DFT results

With DFT-HSE06, we obtain for ordered Ba₀.₅Sr₀.₅SO₄ [R-3] a computed smallest direct gap of 7.790 eV, a hole mass (harmonic mean over directions) of 2.406 m_e, a shear modulus (Hill average) of 21.17 GPa, a Young's modulus (Hill average) of 54.80 GPa, an elastic constant C11 of 75.90 GPa and an elastic constant C12 of 36.28 GPa.

With mBJ, we obtain for Ag₂CdZrS₄ [I-42m] ((100) plane strained biaxially by -1.5%) a computed smallest direct gap of 2.024 eV.

Calculations on Be₄SO₇ [F-43m] with DFT-PBEsol (remark: doubtful: two programs disagree under PBEsol) yield a computed band gap of 0.67 eV.

With r2SCAN+SOC, we obtain for LaYCu₂ [P4/mmm] a density of states within about 0.2 eV of the Fermi level of 0.741 states/eV per atom.

With DFT (LDA), we obtain for GaB₂N₂P [I-4m2] (fixed AlB₂N₂P cell) a computed smallest direct gap of 0.893 eV.

Calculations on Cu₂FeBr₄ [I-42m] with DFT-r2SCAN yield a net magnetic moment of 0.00 μB per atom.

With PET-OMat-S (machine-learned potential), we obtain for ordered Cs₀.₅Rb₁.₅PdTe₂ [C2] a volume of 37.2 Å³ per atom.

With DFT-r2SCAN, we obtain for Ta₃Ru₂In₃ [P-62m] (remark: doubtful) a resistivity from phonons at 300 K (in the basal plane) of 376.4 μΩ cm, a resistivity from phonons at 300 K (along c) of 185.5 μΩ cm, an electron-phonon coupling constant λ of 0.840 and an electrons' mean free path at 300 K of 2.095 nm.

With SCAN+rVV10, we obtain for Sn2In2STe4 [P-3m1] a formation energy of -0.29 eV per atom.

Calculations on Hf₃SeS₂ [Cmcm] with DFT-r2SCAN yield a volume of 17.7 Å³ per atom.

Calculations on La₂Ni₃Ge [P-6m2] ((0001) plane strained biaxially by +1%) with DFT-HSE06 yield a computed band gap of 0.00 eV.

With DFT-r2SCAN, we obtain for CrGe₂ [I4/mmm] a volume of 13.6 Å³ per atom.